DFT results

HfWO$_4$ (I4$_1$md), (100) face, d$_{slab}$ = 10.2 Å by MS-PBEl (remark: doubtful: it includes the strain energy of another functional's geometry) => surface energy per unit area 0.91 J/m^2
In8TeSeS2 (No. 8) by r2SCAN meta-GGA => average bond length from Te to its 6 closest atoms 3.079 Å, average bond length from Se to its 6 closest atoms 3.012 Å
CaLaZn (I4mm) by SevenNet-l3i5 (machine-learned potential) (remark: without LO-TO splitting) => highest Γ-point phonon frequency 120 1/cm
ScHfIr$_2$ (P4/mmm), substitutional silver impurity at the iridium site (Ag$_\text{Ir}$), 1-in-16 replacement by r²SCAN+rVV10 => substitutional energy 1.83 eV
Ti$_3$NTe (Cmcm), substitutional zirconium impurity at the titanium site (Zr$_\text{Ti}$) (site 2 of 2), 1-in-18 replacement by PET-MAD-S 1.6 (machine-learned potential) => substitutional energy -0.06 eV
Y$_6$CoCu$_5$ (Immm), (001) face, d$_{slab}$ = 14.4 Å by r²SCAN+rVV10 => work function φ 3.28 eV
La$_2$Rh$_3$GaSi$_4$ (P-4m2), neutral rhodium vacancy defect (Vac$_\text{Rh}$) (5-fold site), 30-atom supercell by GGA-PBEsol => density of states within about 0.4 eV of the Fermi energy 0.504 states/eV per atom
InAl4N4As (I-4) by r2SCAN meta-GGA => average electron effective mass 0.23 mₑ